Simulation summary

P guest atoms at the symmetric (10-13)[1-210] tilt boundary of hcp Ru (solute coverage 1.5 atoms/nm²) was studied in DFT-r2SCAN (remark: this method missed its lab check), where its strongest-binding-site segregation energy, relative to the most stable site in bulk Ru (negative if bound) equals -1.11 eV.